{"compound": "MoTaS3Se", "space_group": "P3m1", "system": "iodine substituting for selenium, sublattice concentration 1/4", "method": "r2SCAN+rVV10", "remark": "doubtful: it includes the strain energy of another functional's geometry", "substitution energy [eV]": 1.0}
{"compound": "ordered In0.5Ga0.5P (100)", "space_group": "Pmn21", "system": "8.1 Å thick layer", "method": "PET-OMAD-S+D3(BJ) (machine-learned potential)", "surface energy [J/m2]": 0.9}
{"compound": "ScInAl2O6", "space_group": "R3", "method": "PBEsol", "volume [Å³/atom]": 10}
{"compound": "ordered ThSi0.5Ge0.5 (010)", "space_group": "Pmc21", "system": "17.6 Å thick layer", "method": "r2SCAN", "work function [eV]": 3.3}